Q: What does r²SCAN give for a K3LiO4Pt(010) slab [C2/c, no. 15]?
A: The VBM depth below vacuum is 2.6 eV.

Task: estimate the r2SCAN, against HSE06's band edges result for a Mn-on-Al substitution in ordered CuAlSe1.5S0.5 [C2, no. 5].
Answer: acceptor level above the VBM 0.19 eV and trap depth of the deepest defect level, relative to the nearest band edge 0.19 eV

Q: What does r2SCAN+rVV10 give for an AlTeY2(010) slab [Cmcm, no. 63]?
A: The workfunction is 3.6 eV.

Task: estimate the r²SCAN result for a GaGe2Rh2(11-20) slab [P-3m1, no. 164].
Answer: workfunction 4.8 eV

Q: What does HSE06 give for PrNiBi [F-43m] (remark: 4f levels left out)?
A: The calculated bandgap is 0.4 eV.

Q: What does G0W0 with the Bethe-Salpeter equation (from r2SCAN) give for Ba3Sc2O6 [I4/mmm]?
A: The calculated Eg^opt (G0W0+BSE) is 3.25 eV, the lowest G₀W₀-BSE excitation energy at Q = 0 is 3.25 eV and the calculated exciton binding energy Eb accounted for in the optical band gap is 0.55 eV.

Q: What does r2SCAN+rVV10 give for AsO2 [Pnma] (remark: without LO-TO splitting)?
A: The highest phonon wavenumber at q = 0 (without LO–TO splitting) is 959 cm⁻¹.

Task: estimate the r²SCAN result for a Hf2N4Zr(130) slab [Cmcm, no. 63].
Answer: surface energy per unit area 1.8 J m-2

Task: estimate the r2SCAN0 result for pseudowollastonite-type strontium germanate.
Answer: heat of formation -2.5 eV atom⁻¹

Q: What does r2SCAN+U+rVV10 give for a Bi2FeO6(01-11) slab [P321, no. 150]?
A: The surface energy per unit area is 0.8 J m-2.

Task: estimate the r²SCAN result for the (001) surface of LiZrSb [P4/nmm].
Answer: workfunction 2.9 eV

Q: What does r²SCAN give for A15 V3Pt [Pm-3n]?
A: The magnetic moment is 0.0 μB/atom.

Task: estimate the r²SCAN result for Sc2IrO6 [P42/mnm].
Answer: maximum atomic magnetic moment μ_max 1.12 μB, saturation magnetization 0.00 T and FM stabilisation energy against the most favourable competing order -65 meV per magnetic atom

Task: estimate the HSE06+D3 result for Ga2S2Te [I4_1md, no. 109].
Answer: magnetic moment 0.0 μB/atom

Task: estimate the r²SCAN result for a C3TlZr4(10-10) slab [P6_3/mmc, no. 194].
Answer: workfunction 3.5 eV

Q: What does r²SCAN give for AgS2Tl [I-42d, no. 122]?
A: The incompressibility is 54 GPa.

Q: What does HSE06+D3 give for stannite-type Cu2HgSnTe4?
A: The magnetic moment is 0.0 μB/atom.

Q: What does HSE06 give for As2Cl9Cs2Rb [P-3m1, no. 164]?
A: The calculated bandgap is 3.2 eV.

Q: What does G0W0 with spin-orbit coupling give for BrF2IPb2 [P4mm, no. 99]?
A: The calculated bandgap is 3.4 eV.

Q: What does r²SCAN give for the (010) surface of YRhCd2 [Cmcm]?
A: The surface energy per unit area is 1.0 J m-2.

Q: What does GGA-PBEsol give for a η-OPd2Zr4(211) slab?
A: The surface energy per unit area is 1.9 J m-2.

Q: What does band alignment (HSE06, as a correction to r2SCAN+rVV10) give for an ordered Mg0.2Hg0.8Te(001) slab [I-4m2, no. 119]?
A: The HER driving force of conduction-band electrons at pH 7 from HSE06 is -0.45 eV, the OER driving force of photogenerated holes at pH 7 from HSE06 is -0.18 eV and the HSE06 limiting driving force for water splitting at pH 7 on the most stable surface is -0.45 eV.

Task: estimate the r²SCAN result for O3Sn2Sr [Pnma, no. 62].
Answer: calculated smallest direct gap 1.45 eV

Q: What does r²SCAN give for a BiO6Sr2V(221) slab [Cmc2_1, no. 36]?
A: The surface energy per unit area is 0.7 J m-2.